First-principles data

PBE predicts that ScHfZr2N (space group Cmc21) has an E_mix (ref. ScZr3N and ScHf3N, both Cmcm) of -6.478 meV/atom.